Computed values

| Crystal | Space group | Case | Method | Remark | Surface energy σ [J/m²] | observed |
|---|---|---|---|---|---|---|
| Pd$_6$S (0001) | P-31c | - | RPBE | - | 0.81 | - |
| Ag$_2$BeSnSe$_4$ (102) | I-42m | - | r2SCAN+rVV10 | perhaps lowered by a distortion | 0.49 | - |
| BiNiO(AsO4) | P-1 | (100) surface | r2SCAN+U | - | 0.53 | - |
| CoOs (011) | Pmma | - | DFT-r2SCAN | - | 2.70 | - |
| Hf$_5$CoSb$_2$ (110) | I4/mcm | - | DFT-r2SCAN | - | 1.31 | - |
| LiRu$_3$Al$_4$ (112) | Pmmm | - | DFT-r2SCAN | - | 2.02 | - |
| Cu$_3$SiO$_4$ (110) | I-42m | - | r2SCAN+U | - | 0.73 | - |
| Li$_2$IrGa (331) | F-43m | - | DFT-r2SCAN | - | 1.14 | - |
| Cs$_2$WSe$_4$ (001) | Pnma | - | r2SCAN+rVV10 | - | 0.19 | - |
| PtSeS (11-20) | P3m1 | - | r2SCAN+rVV10 | - | 1.38 | - |
| BaRu$_4$Sn$_6$ (111) | I-42m | - | RPBE | - | 0.94 | - |
| Hf$_2$Ni$_3$Si (02-21) | R-3m | nonmagnetic calculation | DFT-r2SCAN | - | 2.27 | - |
| ScSn$_6$Te$_8$ (10-14) | R-3 | - | r2SCAN+rVV10 | perhaps lowered by a distortion | 0.25 | - |
| ScTi$_8$Nb$_8$Sb$_7$O$_{48}$ (001) | P1 | - | DFT-r2SCAN | - | 0.98 | - |
| Gd2Mo3O12 | C2/c | (110) surface | DFT-r2SCAN | - | 0.62 | - |
| ordered BeSn$_{0.5}$Ge$_{0.5}$P$_2$ (112) | I-4 | - | DFT-r2SCAN | may be polar | 1.12 | - |
| Ca$_3$Au$_2$Bi$_2$ (110) | Immm | - | r2SCAN+rVV10 | - | 0.58 | - |
| thortveitite (Sc$_2$Si$_2$O$_7$) | C2/m | (111) facet | DFT-r2SCAN | - | 1.25 | - |
| wurtzite ZnSe | P63mc | (21-30) surface | DFT-r2SCAN | - | 0.38 | ZnSe (F-43m): surface energy = 0.6 J/m² ((110) face, fracture energy, fracture experiments) |
| TiAu4 | I4/m | (121) surface | DFT-r2SCAN | - | 1.18 | - |
| HfNiBi (311) | F-43m | nonmagnetic calculation | r2SCAN+rVV10 | perhaps lowered by a distortion | 1.17 | - |
| Zr$_2$CN (10-14) | R-3m | - | DFT-r2SCAN | - | 1.59 | - |
| IrB | P-6m2 | (11-21) surface | DFT-r2SCAN | - | 1.93 | - |
| Eu$_2$Y (001) | I4/mmm | - | r2SCAN+rVV10 | - | 0.62 | - |
| CdGa$_2$GeN$_4$ (101) | I-42m | - | DFT-r2SCAN | - | 2.09 | - |
| Ca$_2$Rh$_3$Al$_5$ (010) | Ibam | - | DFT-r2SCAN | - | 1.17 | - |
| ZrTi$_2$N (10-11) | P6$_3$/mmc | - | DFT-r2SCAN | - | 1.99 | - |
| Fe$_{11}$Os$_5$ (201) | P4/mmm | - | DFT-r2SCAN | - | 3.00 | - |
| LaNi$_4$Si (041) | Cmmm | nonmagnetic calculation | DFT (LDA) | - | 1.87 | - |
| NiRu$_5$Al$_6$ (001) | Immm | nonmagnetic calculation | DFT-r2SCAN | - | 2.42 | - |
| Ba$_2$ZnGa (10-1) | P2$_1$/m | - | DFT-r2SCAN | - | 0.36 | - |
| ordered GaAs$_{0.25}$P$_{0.75}$ (111) | Amm2 | - | r2SCAN+rVV10 | - | 1.19 | - |